First-principles data

Ga on Ge's site in Sc2GeTe4 (space group C2/m) (in the growth that favours it most) was studied in r²SCAN+rVV10 with HSE06 band edges, where its E_f(q = 0, EF = E_VBM) equals 0.84 eV and its E_f(q = -1, EF = E_VBM) equals 1.02 eV.